Within r2SCAN+rVV10 with HSE06 band edges, the wurtzite-type BeO(10−10)–Fe(110) interface is found to have an Ec − EF at the interface of 4.99 eV.

a LaTe(100) (Fm-3m)/AlGaAs2(001) (P-4m2) [zincblende (100)] stack was studied in r2SCAN+rVV10, where its shortest nearest-neighbour distance across the interface equals 2.88 Å and its interface dipole potential equals -1.26 eV.

Within r2SCAN+rVV10 with dielectric-dependent hybrid r2SCAN band edges, P63mc InN(10-10) on Fd-3m Si(110) (remark: this method missed its lab check) is found to have a barrier height for holes going from InN to Si of -1.19 eV and a barrier height for electrons going from Si to InN of -1.54 eV.

a Ti3B4(001) (Immm)/BaTiO3(11-20) (R3m) stack was studied in r2SCAN+rVV10, where its shortest nearest-neighbour distance across the interface equals 1.83 Å and its interface dipole potential equals 0.11 eV.

an Ag2O(100) (Pn-3m)/SiS2(110) (Ibam) stack was studied in r2SCAN+rVV10, where its interfacial work of separation equals 0.51 J/m2, its shortest nearest-neighbour distance across the interface equals 2.41 Å and its interface dipole potential equals 1.26 eV.

TiSi on Si(001), with segregated Ga was studied in r2SCAN, where its interface energy per unit area equals 1.50 J/m2.

the ZnO(000-1)/ReSi interface was studied in r2SCAN, where its interface energy per unit area equals -1.26 J/m2.

a Ta3AlC2(0001) (P6_3/mmc)/La4Ti3O12(0001) (R-3) stack was studied in r2SCAN+rVV10 (remark: this method failed a lab check: work of separation), where its interfacial work of separation equals 2.24 J/m2.

Within HSE06 with r2SCAN's spin-orbit shift, a vertical WTeSe/PbFI heterostructure of monolayers is found to have a calculated bandgap of PbFI of 2.774 eV and a calculated bandgap of WTeSe of 1.493 eV.

Within r2SCAN+rVV10, a ZrSi2(001) (Cmcm)/In5Cl9(01-12) (R-3c) stack (remark: this method failed a lab check: work of separation) is found to have an interfacial work of separation of 0.77 J/m2.

Within r2SCAN+rVV10 with HSE06 band edges, In2O3(110) (Ia-3) covered by NaAlF4(010) (Cmcm) is found to have a barrier height for holes going from NaAlF4 to In2O3 of -3.32 eV and a barrier height for electrons going from In2O3 to NaAlF4 of 3.37 eV.

a K2S(110) (Fm-3m)/HfO2(100) (P4_2/nmc) stack was studied in r2SCAN+rVV10, where its interfacial work of separation equals 1.33 J/m2, its shortest nearest-neighbour distance across the interface equals 2.59 Å and its interface dipole potential equals -1.13 eV.

Within r2SCAN, the Cd2SeTe(110)/TaMoN interface is found to have an interface energy per unit area of 0.45 J/m2.

HfSe3(001) (P2_1/m) contacted by RuAl(110) (Pm-3m) was studied in r2SCAN+rVV10 with HSE06 band edges (remark: this method failed a lab check: a barrier's change between two metals on one substrate), where its Ec − EF at the interface equals 0.03 eV and its EF − Ev at the interface equals 0.80 eV.

Within r2SCAN, the Ga2AsP(001)/Zr3Au interface is found to have an interface energy per unit area of -0.28 J/m2.

ML ZrS2 supported on Td-WTe2 was studied in r2SCAN+rVV10, where its unrelaxed work of adhesion equals 0.252 J/m2, its interfacial spacing equals 3.331 Å, its WF of the contact equals 4.701 eV and its vacuum level shift on adding the 2D layer equals 0.616 eV.

Within r2SCAN+rVV10 with dielectric-dependent hybrid r2SCAN band edges, F-43m CuI(110) on P-4m2 InGaAs2(100) [zincblende (110)], fit 3 (remark: this method missed its lab check) is found to have a barrier height for holes going from CuI to InGaAs2 of 0.19 eV and a barrier height for electrons going from InGaAs2 to CuI of 2.54 eV.

Within r2SCAN with HSE06 band edges, crystalline HfNbN2/a-HfO2 (remark: a learned potential made the glass; doubtful) is found to have an EF − Ev at the interface of 3.63 eV.

Within r2SCAN+rVV10 with HSE06 band edges, In2O3(100) (Ia-3) covered by CdSe(11-20) (P6_3mc) is found to have a barrier height for holes going from CdSe to In2O3 of 2.13 eV and a barrier height for electrons going from In2O3 to CdSe of 0.99 eV.

a MoO2(100) (P4_2/mnm)/Ba4As2O(101) (I4/mmm) stack was studied in r2SCAN+rVV10 (remark: this method failed a lab check: work of separation), where its interfacial work of separation equals 1.02 J/m2.

GeSe(100) (Pnma) covered by CuPN2(100) (I-42d) was studied in r2SCAN+rVV10 with HSE06 band edges, where its barrier height for holes going from CuPN2 to GeSe equals -0.31 eV and its barrier height for electrons going from GeSe to CuPN2 equals 1.65 eV.

Within r2SCAN with HSE06 band edges, the H-terminated diamond(111)/Ta2Co interface (remark: this method failed its lab check) is found to have an Ec − EF at the interface of 4.21 eV and an EF − Ev at the interface of 1.09 eV.

Within r2SCAN+rVV10 with HSE06 band edges, Fm-3m LaSe(100) on Pnma Mg2SiO4(100) (remark: this method failed a lab check: a barrier's change between two metals on one substrate) is found to have an Ec − EF at the interface of 1.91 eV and an EF − Ev at the interface of 4.87 eV.

Within r2SCAN+rVV10 with HSE06 band edges, MgGeP2(110) (I-42d) covered by SrCaSn(001) (Pnma) is found to have a barrier height for holes going from SrCaSn to MgGeP2 of 1.64 eV and a barrier height for electrons going from MgGeP2 to SrCaSn of 0.17 eV.

Within r2SCAN with HSE06 band edges, Ni4B3 on BeTe(001) (remark: this method failed its lab check) is found to have an Ec − EF at the interface of 1.55 eV and an EF − Ev at the interface of 0.86 eV.

an Au(111) (Fm-3m)/InSe(0001) (P6_3/mmc) stack was studied in r2SCAN+rVV10 (remark: this method failed a lab check: work of separation), where its interfacial work of separation equals 0.56 J/m2.

Within dielectric-dependent PBE0, amorphous Al0.6Er0.4O1.5 on Si (remark: a learned potential made the glass; this method failed its lab check; 4f levels left out) is found to have a calculated gate dielectric bandgap of 6.542 eV.

Within r2SCAN, a-B2O3 in contact with 4H-SiC (remark: a learned potential made the glass) is found to have a mass density of the insulator of 1.553 g cm⁻³ and an electronic contribution to the insulator's dielectric constant of 1.930.

monolayer h-BN on Fe(110) was studied in r2SCAN+rVV10 with HSE06 band edges, where its Ec − EF at the interface equals 2.219 eV and its EF − Ev at the interface equals 3.402 eV.

MoSi2 on Si(001), with segregated Te was studied in r2SCAN with HSE06 band edges (remark: this method failed its lab check), where its Ec − EF at the interface equals 0.53 eV and its EF − Ev at the interface equals 0.59 eV.

the Co(OH)2 homobilayer was studied in r2SCAN+rVV10 (remark: this method failed a lab check: normal stiffness), where its out-of-plane interlayer stiffness equals 175.8 GPa/nm.

Within r2SCAN, Tb on GaSb(110) is found to have an interface energy per unit area of -2.58 J/m2.